First-principles data

formula	symmetry	case	theory	remark	result
orthorhombic CsAu₃Si₂ (100) surface	Pmmn, no. 59	-	r²SCAN	-	work function 3.6 eV
monoclinic NaBa₁₆Cu₃₁O₃₂ (101̄) surface	C2/m, no. 12	-	r²SCAN	-	VBM depth below vacuum 3.3 eV
tetragonal Mg₁₆Co₁₅SnGe₁₆	I4̄2m, no. 121	-	r²SCAN	the magnetic order is undecided	largest atom-resolved magnetic moment 1.09 μ_B; spontaneous magnetization 0.00 T; Fermi-level spin polarization magnitude 0.00 %
Zn2TeSe	P-4m2	As on Se's site	the study of a defect (r2SCAN+rVV10, against HSE06's band edges, with one trapped carrier's self-interaction removed)	-	ΔHf of the defect at EF = E_VBM + Eg/2 in its most favorable growth limit 0.14 eV